{"compound": "MoReS2Se2", "space_group": "Cm", "method": "PBE+D3(BJ)", "cell parameter a [Å]": 12.57, "cell length b [Å]": 3.174, "c-axis length [Å]": 5.559, "volumetric mass density [g/cm³]": 7.638, "nearest-neighbor distance averaged over all atoms [Å]": 2.428, "interaxial angle β in the conventional cell [degrees]": 98.65}
{"compound": "ordered Sc0.25Ga0.25Al0.5N", "space_group": "Pm", "system": "Mg incorporated on the Sc sublattice, under +3% of biaxial strain in the (010) plane ({11-20} on the underlying hexagonal axes), 1 in 4", "method": "GGA-PBEsol", "cell parameter a [Å]": 5.293, "cell length b [Å]": 3.127, "c-axis length [Å]": 5.767, "mean dopant–neighbour distance over the 4 closest atoms [Å]": 2.077, "ΔV/V (per-atom volumes) [%]": -1.011}
{"compound": "Zn3In2S6", "space_group": "P3m1", "method": "r²SCAN+D3(BJ)", "cell parameter a [Å]": 3.857, "c-axis length [Å]": 18.13, "lab value": "a = 3.87, c = 18.9 Å (X-ray diffraction)"}
{"compound": "ordered Sn0.5Ge0.5", "space_group": "R-3m", "system": "Mn incorporated on the Sn sublattice, 1 in 14", "method": "GGA-PBEsol", "cell parameter a [Å]": 4.195, "c-axis length [Å]": 21.78, "mean dopant–neighbour distance over the 4 closest atoms [Å]": 2.522, "ΔV/V (per-atom volumes) [%]": -3.877}
{"compound": "MoPt2-type WPt2", "system": "Nb incorporated on the W sublattice, 1 in 9", "method": "GGA-PBEsol", "cell parameter a [Å]": 2.766, "cell length b [Å]": 3.936, "c-axis length [Å]": 8.287, "mean dopant–neighbour distance over the 12 closest atoms [Å]": 2.778, "ΔV/V (per-atom volumes) [%]": 0.453}
{"compound": "L10 NiCu", "space_group": "P4/mmm", "system": "Pt substituting for Cu, 1 in 16", "method": "GGA-PBE", "cell parameter a [Å]": 2.518, "c-axis length [Å]": 3.611, "mean dopant–neighbour distance over the 12 closest atoms [Å]": 2.562, "ΔV/V (per-atom volumes) [%]": 1.223}
{"compound": "In2BPAs2", "space_group": "I-4m2", "method": "GGA-PBE", "cell parameter a [Å]": 3.918, "c-axis length [Å]": 17.71, "volumetric mass density [g/cm³]": 5.145, "nearest-neighbor distance averaged over all atoms [Å]": 2.386, "average distance d_avg from In to the 4 nearest atoms [Å]": 2.570}
{"compound": "Ga5AlAs6 (gallium aluminum arsenide)", "space_group": "P3m1", "system": "In incorporated on the Ga sublattice (site 3 of 5), 1 in 20", "method": "GGA-PBEsol", "cell parameter a [Å]": 4.037, "c-axis length [Å]": 19.73, "mean dopant–neighbour distance over the 4 closest atoms [Å]": 2.579, "ΔV/V (per-atom volumes) [%]": 0.876}
{"compound": "Ge3C", "space_group": "P2/m", "system": "P incorporated on the C sublattice, 25% P", "method": "r²SCAN", "cell parameter a [Å]": 6.044, "cell length b [Å]": 3.739, "c-axis length [Å]": 6.616, "average distance from the dopant atom to the nearest neighboring atom [Å]": 1.837, "ΔV/V (per-atom volumes) [%]": 6.545}
{"compound": "In2O3 (indium oxide)", "system": "(0001)-cut slab, about 10 Å thick", "method": "GGA-PBE", "cell parameter a [Å]": 5.564, "nearest-neighbor distance averaged over all atoms [Å]": 2.097, "thickness excluding van der Waals radii [Å]": 7.564}
{"compound": "cubic Laves phase NbCr2", "system": "Ta incorporated on the Nb sublattice, 12.5% Ta", "method": "GGA-PBEsol", "cell parameter a [Å]": 6.863, "mean dopant–neighbour distance over the 16 closest atoms [Å]": 2.874, "ΔV/V (per-atom volumes) [%]": -0.067}
{"compound": "InNbSe2Te2", "space_group": "P2/m", "method": "PBE+D3(BJ)", "cell parameter a [Å]": 6.107, "cell length b [Å]": 3.675, "c-axis length [Å]": 6.979, "interaxial angle β in the conventional cell [degrees]": 92.49}